Simulation summary

Task: estimate the r²SCAN on HSE06 geometries result for cobalt at the aluminum position in corundum (Al<sub>2</sub>O<sub>3</sub>) (Q = -2, S = 1, ~C3).
Answer: net unpaired spin on all aluminum atoms combined 0.00 electrons, net unpaired spin on all cobalt atoms combined 1.86 electrons and net unpaired spin on all oxygen atoms combined 0.14 electrons

Q: What does r²SCAN on HSE06 geometries give for zinc at the aluminum position paired with a nitrogen vacancy defect in AlN (spin-1/2 center with charge +1, near-Cs symmetry)?
A: The net unpaired spin on all aluminum atoms combined is 0.58 electrons, the net unpaired spin on all nitrogen atoms combined is 0.30 electrons and the net unpaired spin on all zinc atoms combined is 0.12 electrons.